Calculated properties

compound & symmetry & case & functional & remark & result \\
\hline
MoReS₄ & - & free-standing 2D crystal, in-plane strain: +1.5%, biaxial & LDA (VWN) & - & near-Fermi-level density of states (DOS, window half-width ≈ 0.2 eV) 0.591 states/eV per atom \\
PbSi₂ & I4/mmm & - & LDA & - & near-Fermi-level density of states (DOS, window half-width ≈ 0.2 eV) 0.469 states/eV per atom \\
WSO₆ & - & free-standing 2D crystal & PBEsol & - & near-Fermi-level density of states (DOS, window half-width ≈ 0.2 eV) 0.223 states/eV per atom \\
WCrGe₂Si₂ & Amm2 & (100) plane strained biaxially by +2% & LDA & - & near-Fermi-level density of states (DOS, window half-width ≈ 0.2 eV) 0.195 states/eV per atom; strain energy Es 15.35 meV per atom; mean in-plane stress (negative in compression) 8.861 GPa \\
B2 AuMg & Pm3̄m & - & SCAN & - & near-Fermi-level density of states (DOS, window half-width ≈ 0.2 eV) 0.261 states/eV per atom; average Fermi velocity 14.23 10⁵ m/s \\
ReHfTe₄ & P3m1 & - & r2SCAN+rVV10 & - & near-Fermi-level density of states (DOS, window half-width ≈ 0.2 eV) 0.535 states/eV per atom; spin polarisation of the electronic states near the Fermi level 14.94 %; largest atomic spin magnetic moment 1.787 Bohr magnetons \\
TaWC & P3m1 & in the unit cell of HfWC & PBE & - & near-Fermi-level density of states (DOS, window half-width ≈ 0.2 eV) 0.376 states/eV per atom; average Fermi velocity 6.334 10⁵ m/s \\
AlVTe4 & - & sheet, -1.6% biaxial strain in its plane & PBEsol & - & near-Fermi-level density of states (DOS, window half-width ≈ 0.2 eV) 0.565 states/eV per atom; spin polarisation of the electronic states near the Fermi level 52.27 %; largest atomic spin magnetic moment 0.979 Bohr magnetons; strain energy Es 5.229 meV per atom; average in-plane stress (tensile positive) -1.283 N/m \\
AlHfGeN & P6̄m2 & at p = 1.5 GPa & LAK & - & near-Fermi-level density of states (DOS, window half-width ≈ 0.2 eV) 0.181 states/eV per atom \\
tetragonal CuMnAs & - & (001) plane strained biaxially by +3% & PBE & doubtful & near-Fermi-level density of states (DOS, window half-width ≈ 0.2 eV) 0.271 states/eV per atom \\
AlBSb₂ & R3m & at p = 3 GPa & PBEsol & - & near-Fermi-level density of states (DOS, window half-width ≈ 0.2 eV) 0.104 states/eV per atom \\
CuTlO₂ & R3̄m & at p = 6 GPa & LAK & - & near-Fermi-level density of states (DOS, window half-width ≈ 0.2 eV) 0.126 states/eV per atom; spin polarisation of the electronic states near the Fermi level -21.00 %; largest atomic spin magnetic moment 0.907 Bohr magnetons \\